Computed values

SrAl3Si in I4mm
functional: MS-PBEl
formation energy: -0.22 eV atom⁻¹

InAl2As2Sb in Pm
functional: MACE-MPA-0 (machine-learned potential)
formation energy: -0.27 eV atom⁻¹

MgCd4Te2S3 in Cm
functional: LDA
remark: doubtful: it includes the strain energy of another functional's geometry
formation energy: -0.64 eV atom⁻¹

Ag2Al in Cm
functional: PET-OMat-S (machine-learned potential)
formation energy: -0.08 eV atom⁻¹

AgTaF6 in R-3m
functional: rSCAN
remark: doubtful: it includes the strain energy of another functional's geometry
formation energy: -2.94 eV atom⁻¹

MgPd3Cu2 in P-3m1
functional: r2SCAN+rVV10
formation energy: -0.37 eV atom⁻¹

LiCuS in P-6m2
functional: RPA@r2SCAN
formation energy: -0.82 eV atom⁻¹

GeSnO in P3m1
functional: r2SCAN+rVV10
formation energy: -0.40 eV atom⁻¹

YNbO4 in I41/amd
functional: LDA
remark: doubtful: it includes the strain energy of another functional's geometry
formation energy: -3.45 eV atom⁻¹

InPO4 in C2221
functional: SevenNet-0+D3(BJ) (machine-learned potential)
formation energy: -2.01 eV atom⁻¹

GeSbO2I in I4mm
functional: HSE06
formation energy: -0.91 eV atom⁻¹

Ge2Si in I4/mcm
functional: HSE06
formation energy: 0.55 eV atom⁻¹

SrMg2Y in P4/mmm
functional: HSE06
remark: doubtful: it includes the strain energy of another functional's geometry
formation energy: -0.06 eV atom⁻¹

ordered In0.5Ga0.25Al0.25P in I-4
functional: WC
remark: doubtful: it includes the strain energy of another functional's geometry
formation energy: -0.36 eV atom⁻¹

CsLiMgS2 in C2/m
functional: HSE06
formation energy: -1.49 eV atom⁻¹

Mg2ZnCd3Se6 in P1
functional: PET-OMat-S (machine-learned potential)
formation energy: -0.84 eV atom⁻¹

CaZnSi3 in I4mm
functional: PET-MAD-S 1.6 (machine-learned potential)
formation energy: -0.12 eV atom⁻¹

ordered In0.8Ga0.2As0.8Sb0.2 in R3m
functional: PBEsol
formation energy: -0.16 eV atom⁻¹

double perovskite Ba2ScTaO6 in Fm-3m
functional: mBEEF
formation energy: -3.47 eV atom⁻¹

Ga2AlNSb2 in I-4m2
functional: r2SCAN
formation energy: 0.47 eV atom⁻¹

Hf4ZnCu in P4/mmm
functional: r2SCAN
formation energy: -0.17 eV atom⁻¹

C4F12P2 in P-1
functional: PBEsol+D3(BJ)
remark: doubtful: it includes the strain energy of another functional's geometry
formation energy: -1.43 eV atom⁻¹

Fr2RbBiF6 in Fm-3m
functional: r2SCAN
formation energy: -2.81 eV atom⁻¹

Fr2AgAu5S4 in P-1
functional: PET-MAD-S 1.6 (machine-learned potential)
remark: doubtful: it relaxed to a cell whose proportions differ from the given one's by over 8%
formation energy: -0.56 eV atom⁻¹